wet-etch step in which HF in water breaks the Si-O bond of the SiO2 cluster model Si(OH)3-OSiH3, 2 additional explicit water molecules, 1 M etchant, associative mechanism / ωB97M-V/C-PCM//B3LYP-D4 (remark: this method missed its lab check) / Gibbs energy barrier at 25 °C (largest rise from the reactants or any minimum reached first): 72.8 kJ/mol / log10 of the Eyring rate per bond in s⁻¹ (25 °C, 1 mol/L of etchant): 0.0
isolated system of one neutral neon atom and one neutral silver atom, lab energies for Ag on stationary Ne, classical scattering off the repulsive wall of the lowest electronic state found / scalar-relativistic r2SCAN (remark: not checked against measurements) / nuclear stopping cross section (at 635 eV): 558 eV Å² / nuclear stopping cross section (at 1904 eV): 976 eV Å² / nuclear stopping cross section (at 6345 eV): 1620 eV Å² / nuclear stopping cross section (at 19036 eV): 2280 eV Å²
4H-CSi, H at an interstitial site neighboring H at an interstitial site, minimum-energy configuration at every charge state / HSE (remark: the pair may not be bound; not checked against measurements) / change in formation energy at a hydrostatic volume change of -1.5% (charge +2, Fermi level at the valence band top): 138 meV / change in formation energy at a hydrostatic volume change of +1.5% (charge +2, Fermi level at the valence band top): -136 meV / change in formation energy at -2% biaxial strain in the (001) plane (charge +2, Fermi level at the valence band top): 521 meV / change in formation energy at +2% biaxial strain in the (001) plane (charge +2, Fermi level at the valence band top): -144 meV / change in formation energy at -1% strain under uniaxial stress along [100] in the most favourable orientation (charge +2, Fermi level at the valence band top): 201 meV / change in formation energy at +1% strain under uniaxial stress along [100] in the most favourable orientation (charge +2, Fermi level at the valence band top): 0 meV
polar orthorhombic HfO2 (space group Pca21), B on the Hf site / DD-RSH-CAM (remark: this method missed its lab check) / transition level above valence band (+1/-1): 1.95 eV / transition level below conduction band (+1/-1): 5.15 eV
gas-phase dissociation Zn(NMe2)⁻ → Zn + NMe2⁻ / ωB97M-V//ωB97X-D3(BJ) (remark: not checked against measurements) / dissociation energy at 0 K: 1.28 eV
reaction NiBr(NH2)(g) + e⁻ → Ni(NH2)(g) + Br⁻(g) / CCSD(T)//ωB97X-D3(BJ) (remark: not checked against measurements; spin-contaminated) / thermochemical threshold energy at 0 K: 0.36 eV
O vacancy near the interface of the (001) face of monoclinic HfO2 on amorphous SiO2, 0.7 Å into the monoclinic HfO2 from interface 1, total charge +1, reaction: H in the O vacancy → the vacancy + H on a nearby anion / HSE (remark: one path at one site in one model; the end is hardly a minimum; not checked against measurements) / reverse barrier: 0.02 eV / reaction energy (final less initial state): 3.45 eV
a-InZnO (In:Zn = 1:2), O atom (neighbours Zn at 1.96 Å (which has 4 O), Zn at 2.00 Å (5 O), In at 2.19 Å (6 O), In at 2.31 Å (6 O); H at 2.23 Å; 2.23 Å from the defect) at interstitial H (charge 0; as H on metal; nearest metals Zn at 1.7 Å, In at 2.1 Å, In at 2.5 Å, Zn at 2.9 Å and Zn at 3.0 Å) / HSE06 on r2SCAN geometries (remark: a learned potential made the glass; the structure isn't a minimum in HSE06; this form is never the stable one in HSE06) / net s spin on the atom (in its PAW sphere): 0.006 electrons / net p spin on the atom (in its PAW sphere): 0.154 electrons
amorphous Si3N4 with surface densities of 4.3 NH2 and 4.3 NH per nm², bis(2,4-dimethylpentadienyl)ruthenium adsorbed on a full inhibitor layer of acetic acid (bound by AcOH + NH2* → C2H3O2* + NH3; 4.3 per nm²), less one molecule per cell,, surface cell area 1.16 nm² / optB88-vdW//r2SCAN+rVV10 (remark: not checked against measurements; one patch of a glass that a learned potential made; the slab has a lower form) / molecular adsorption energy (negative if bound): -1.08 eV
AlN(10-10) with one NH2 adsorbed at each top-layer Al site and one H at each top-layer N site, surface N atom (bonded to 2 H and Al, and to Hf of the adsorbate; 0.1 Å above the adsorbate-free surface's top heavy atom) beside the adsorbed product of the step N-H* + HfCl4 → N-HfCl3* + HCl, 1.08 nm⁻² coverage / HSE06 ΔSCF on r2SCAN+rVV10 geometries (remark: its lab check passed, but had no case like this; the product may have lower forms) / core-level N 1s binding energy (from the vacuum level of the adsorbate-free surface, calibrated to one measured line): 402.95 eV / core-level N 1s binding-energy shift (relative to the substrate's own line): 2.01 eV
F occupying the oxygen site in amorphous 2:1:3 In-Ga-Zn oxide, n-type limit (E_F at the CBM), ½F2 and ½O2 reservoirs, O site with pre-defect bonds to In of 2.15, 2.18, 2.22 and 2.28 Å / r²SCAN (remark: a learned potential made the glass; not checked against measurements; one site in one model) / formation energy (charge +1): -1.63 eV
clean Si(001)-2×1, with its top layer of Ge, reaction Sb (adatom) + Ge (top layer) → Sb (top layer) + Ge (adatom) (an adatom's exchange into the top layer), 2.36 nm² cell / RPBE//r2SCAN+rVV10 (remark: not checked against measurements) / reaction energy: -0.11 eV
atomic Cl adsorbed on bare Si(111), with adatoms and rest atoms (2×2), adsorbate density 0.65 nm^-2 / rev-vdW-DF2//r2SCAN+rVV10 (remark: the same calculation in r2SCAN+rVV10 missed its lab check; the gap nearly closes, so it's sensitive to the cell and method) / adsorption energy (negative if bound): -3.87 eV / adsorption energy (against half a free Cl2 molecule): -2.46 eV
dehydrated amorphous SiO2 with 1.4 free OH groups per nm² and strained, exposed Si atoms, reaction MoCl5 → MoCl4* + Cl* at a full inhibitor layer of aniline (bound by aniline → C6H6N* + H*; 1.4 per nm²), supercell area 1.45 nm², p_gas = 10 Pa / transition-state theory on HSE06-D3(BJ)//r2SCAN+rVV10 (remark: not checked against measurements; its electronic state is in doubt; one patch of a glass that a learned potential made; the product can fall back, so it assumes a further step that takes 1 s; the slab has a lower form; with estimated vibrations) / log10 of the net rate per site in s⁻¹, ignoring competing reactions (250 °C): -5.9 / log10 of the net rate per site in s⁻¹, ignoring competing reactions (400 °C): -6.6 / log10 of the net rate per site in s⁻¹, ignoring competing reactions (550 °C): -7.8
clean (0001) surface of ruthenium, reaction [C2H3O2]* + Ru(cymene)(chd) → [C2H3O2]Ru(cymene)* + chd (Ru(cymene)(chd) = (1,3-cyclohexadiene)(p-cymene)ruthenium) at a full inhibitor layer of acetic acid (bound by AcOH → C2H3O2* + ½ H2; 7.6 per nm²), less one molecule per cell,, surface cell area 1.57 nm² / r2SCAN+rVV10 (remark: not checked against measurements; a spectator ligand has slipped on or left its metal; an unconfirmed saddle) / transition-state energy (relative to the separated reactants): 2.17 eV / activation barrier (from the adsorbed state): 2.75 eV
TiSi2(001) (Strukturbericht C54, clean surface), F atom (bonded to C, and to Ti of the surface; F-C 1.33 Å, F-surface Ti 2.41 Å) of intact adsorbed hexafluorobutadiene, 0.64 nm⁻² coverage / RPBE ΔSCF on r2SCAN+rVV10 geometries (remark: not checked against measurements; the thin slab distorts; the surface is metastable, as it has a lower form; at best metastable, as a reacted form is lower) / core-level F 1s binding-energy shift (relative to F bonded to C in gaseous C4F6, 1.31 Å from its heavy neighbour, after adding the adsorbate-free surface's work function): -1.98 eV
V_O defect in amorphous In-Ga-Zn oxide, In/Ga/Zn = 3/2/1, 174-atom model no. 1 / HISS + transition-state theory with r2SCAN prefactors (remark: a learned potential made the glass; not checked against measurements; the highest saddle's energy is only estimated) / log10 of the defect's diffusivity in cm²/s (at 100 °C, Fermi level at the conduction band minimum, with trapping at charge 0): -26.4 / log10 of the defect's diffusivity in cm²/s (at 200 °C, Fermi level at the conduction band minimum, with trapping at charge 0): -20.8 / log10 of the defect's diffusivity in cm²/s (at 300 °C, Fermi level at the conduction band minimum, with trapping at charge 0): -17.2 / log10 of the defect's diffusivity in cm²/s (at 400 °C, Fermi level at the conduction band minimum, with trapping at charge 0): -14.6
amorphous InGaZnO4 generated with a cooling rate of 3 K/ps, O atom (bonded to 2 In and 1 Ga at 1.81 to 2.15 Å), no defects, quench #2 / LAK on r2SCAN geometries (remark: such values missed their lab check; a learned potential made the glass) / quadrupole coupling C_Q of ¹⁷O: 5.39 MHz
amorphous multicomponent oxide with In, Ga and Zn cations in a mole ratio of 5:1:3, In atom (bonded to 5 O at 2.08 to 2.31 Å), no defects, quench #3 / HSE06 on r2SCAN geometries (remark: such values missed their lab check, which had only other elements; a learned potential made the glass) / quadrupole coupling C_Q of ¹¹⁵In: 186 MHz
EtSH adsorbed on a free monolayer of MoS2, non-dissociative adsorption, θ = 0.72 nm⁻² / r2SCAN+rVV10 (remark: not checked against measurements) / adsorption energy (negative if bound): -0.33 eV
InN (space group P63mc), γ-line for a rigid shift of 1/3[-12-10] on the (10-10) plane, interplanar spacing 2.05 Å at the slip plane / PBEsol on r2SCAN geometries (remark: not checked against measurements) / unstable stacking fault energy (relaxed only along the normal): 1409 mJ/m²
amorphous Si2N2O functionalized with NH2 at 1.7/nm², OH at 3.4/nm² and NH at 3.4/nm², reaction O-H* + BCl3 → O-BCl2* + HCl, supercell area 1.18 nm², p_gas = 10 Pa / transition-state theory on ωB97M-V//r2SCAN+rVV10 (remark: r2SCAN+rVV10 missed its lab check on sticking probabilities; a lower path may exist; a proton moves first, over the path's highest saddle; its edge-sharing tetrahedra may be unusually reactive; one patch of a glass that a learned potential made; the adsorbed by-product has given its proton to another atom; the slab has a lower form) / log10 of the reverse rate constant in s⁻¹ (250 °C): 9.9
NO* on Ni/Si-terminated NiSi(111), supercell area of 1.16 nm² / optB88-vdW//rev-vdW-DF2 (remark: not checked against measurements; the surface itself rearranges; lies above a mixture of thinner and denser layers in rev-vdW-DF2) / mean adsorption energy per adsorbate (negative if bound) (6.0 per nm²): -2.39 eV
Ti(C5Me5)(OMe)3 adsorbed on hydroxylated α-Al2O3(0001), with 15.3 bridging OH per nm², non-dissociative adsorption, θ = 0.73 nm⁻² / ωB97M-V//r2SCAN+rVV10 (remark: not checked against measurements) / adsorption energy (negative if bound): -1.20 eV